Within PBEsol on HSE06 geometries, a defect pair of a nitrogen monovacancy and nitrogen-site carbon in wurtzite aluminum nitride (charge +1, spin 1/2, about Cs symmetry, nucleus: Al with 4 N at 1.87 to 1.91 Å, 2.98 Å from the atom with the most spin, mean of 2 alike) (remark: the sign means little, as η is near 1) is found to have a quadrupole coupling constant C_Q(²⁷Al) of -2.95 MHz. Aluminum-site zirconium in α-aluminum oxide (charge 0, spin 1/2, about C1 symmetry, nucleus: Al with 6 O at 1.80 to 2.00 Å, 3.25 Å from the atom with the most spin) was studied in r2SCAN on HSE06 geometries, where its quadrupole coupling constant C_Q(²⁷Al) equals -4.32 MHz and its net spin within the atom's Voronoi cell equals 0.006 electrons.